According to DLPNO-CCSD(T)/CBS//B3LYP-D4 plus ωB97M-V/SMD solvation, the conversion of SiHF(SiH3)2 and NH2OH to SiHF(ONH2)(SiH3) and SiH4 in an aqueous medium (solutes in molecular (undissociated) form, 1 M in pure water, implicit solvation only) (remark: checked against only a few measurements) has a Gibbs free energy of reaction at 25 °C of -97.5 kJ mol⁻¹. According to DLPNO-CCSD(T)/CBS//B3LYP-D4 plus ωB97M-V/SMD solvation, the transformation of Si(OH)3(OSc(OH)2(H2O)) into Si(OH)4 and Sc(OH)3(H2O) by reaction with H2O under aqueous conditions (solutes in molecular (undissociated) form, 1 M in pure water, implicit solvation only) (remark: checked against only a few measurements) has a Gibbs free energy of reaction at 25 °C of 21.9 kJ mol⁻¹. At the PBE0-D3(BJ)/SMD//B3LYP-D4 level, the conversion of H2O2 and Si(OH)(NHSiH3)3 to SiH3(NH2) and Si(OH)(OOH)(NHSiH3)2 in an aqueous medium (solutes in molecular (undissociated) form, 1 M in pure water, implicit solvation only) (remark: checked against only a few measurements) shows a Gibbs free energy of reaction at 25 °C of -10.7 kJ mol⁻¹. At the LC-ωPBE-D3(BJ)/SMD//B3LYP-D4 level, the aqueous reaction HF + H16Ge10O (SMILES [OH][Ge]12[GeH2][GeH]3[GeH2][GeH]([GeH2][GeH]([GeH2]3)[GeH2]1)[GeH2]2) → H17FGe10O (SMILES [OH][Ge]1([F])[GeH2][GeH]2[GeH2][GeH]([GeH3])[GeH2][GeH]([GeH2]2)[GeH2]1) (solutes in molecular (undissociated) form, 1 M in pure water, implicit solvation only) (remark: checked against only a few measurements; the continuum hydrates HF too weakly) shows a Gibbs free energy of reaction at 25 °C of -7.5 kJ mol⁻¹.